DFT results

We ran r²SCAN+rVV10 on the WSi$_2$ (101)/Tm (0001) interface and found that its work per unit area to separate the interface into two free surfaces is 3.73 J m⁻², its shortest interatomic distance across the interface is 2.74 Å and its ΔΦ (WSi$_2$ relative to Tm) is 1.76 eV.
We ran r²SCAN with HSE06 band edges on crystalline Zr$_3$Mg/a-Al$_2$O$_3$ (remark: a learned potential made the glass; doubtful) and found that its p-type Schottky barrier is 4.554 eV.
We ran r²SCAN+rVV10 on an Ir (001) coating on Hf-ended SrHfO$_3$ (010) (orthorhombic perovskite structure) and found that its metal–substrate distance is 2.06 Å.
When I-4 ZnGa2Te4(100) on P-4m2 InGaAs2(001) [zincblende (100)] is calculated with r²SCAN+rVV10, the work per unit area to separate the interface into two free surfaces is 0.36 J m⁻², the shortest interatomic distance across the interface is 3.01 Å and the interfacial dipole is -0.30 eV.